First-principles data

Task: estimate the GGA-PBEsol result for a neutral vacancy on the indium sublattice (site 1 of 2) in rhombohedral In2AlGaS6 (R3) (30-atom supercell, elemental reference states) (remark: doubtful).
Answer: defect formation energy 3.7 eV